TiHfTaSe6 (Cm) by HSE06+D3(BJ) -> computed energy gap 0.00 eV
WMoIrAg (Pmma), (100) surface, 8.9 Å film by r²SCAN -> computed energy gap 0.00 eV
AgPdSrBa (F-43m) by HSE06 -> computed energy gap 0.00 eV
Ni3Nb(0001) surface (P63/mmc), thickness t = 4.3 Å by HSE06 -> computed energy gap 0.00 eV
NiMo2W3(010) surface (Amm2), thickness t = 4.8 Å by HISS -> computed energy gap 0.00 eV
Sn2ZnTm (P4/nmm) by HSE06 -> computed energy gap 0.00 eV
D019 GaFe3 (P63/mmc) by HSEsol -> computed energy gap 0.00 eV
RhMnSe4 (P2/m), sheet, 2 layers by HSE06 -> computed energy gap 0.00 eV
orthorhombic TlO4Cl by LDA -> computed energy gap 4.54 eV
Li3La3Sb4 (I-43d) by HSE06 -> computed energy gap 0.69 eV
La2MgN2(110) surface (I4/mmm), thickness t = 10.6 Å by HISS+SOC -> computed energy gap 0.00 eV
PdPt3(0001) surface (P63/mmc), thickness t = 9.3 Å by LDA -> computed energy gap 0.00 eV
NbTa2(10-10) surface (P-3m1), thickness t = 16.1 Å by v2-sregTM -> computed energy gap 0.00 eV
ZnSnO2(001) surface (P-1), thickness t = 4.4 Å by HISS -> computed energy gap 3.55 eV
CoSrSeO6 (P312) by HSE06 -> computed energy gap 0.00 eV
CdAlAsSe (R3m), (11-20) surface, 4.1 Å film by HSE06 -> computed energy gap 2.96 eV
NiPt4 (C2/m) by PBEsol -> computed energy gap 0.00 eV
MgCd2Ga (Cmcm) by M06-SX -> computed energy gap 0.00 eV
Y3RhIn2Al3 (P-62m) by HSE12 -> computed energy gap 0.00 eV
Ag2YbSi2 (I4/mmm) by HSE06 -> computed energy gap 0.00 eV
Ge3Se4(110) surface (C2/m), thickness t = 7.1 Å by HSE06 -> computed energy gap 0.00 eV
CuBaSi(11-20) surface (P-6m2), thickness t = 6.2 Å by r2SCAN+SOC -> computed energy gap 0.00 eV
Ni5Pd2Fe(100) surface (I4/mmm), thickness t = 9.1 Å by HSE06 -> computed energy gap 0.00 eV
ordered AgGa0.5Al0.5Te2 (Fmm2) by evGW0@r2SCAN -> computed energy gap 1.04 eV
ZrMo3S6Te2 (Imm2) by r2SCAN+D3(BJ) -> computed energy gap 0.00 eV
La4SbSe2S(110) surface (Imma), thickness t = 12.2 Å by HISS -> computed energy gap 0.00 eV
KLiCrO4 (I-4), (100) surface, 8.3 Å film by HSE12s -> computed energy gap 4.59 eV
Li2PbI4 (P-1) by HSEsol -> computed energy gap 2.94 eV
ordered In2Se0.25S0.75 (Cm) by HSEsol -> computed energy gap 0.00 eV
Pd3Pt3Mo, (0001) slab, ≈9-Å-thick layer with the outermost Pd substituted by Ni, indices in the ordered crystal's lattice basis by PBEsol -> computed energy gap 0.00 eV
C49 ZrSi2(100) surface, thickness t = 5.5 Å by HSE12s -> computed energy gap 0.00 eV [measured: bulk ZrSi2 (Cmcm): band gap = 0 eV (metallic, no gap)]
AuAg3O6 (P1) by HSE06 -> computed energy gap 1.86 eV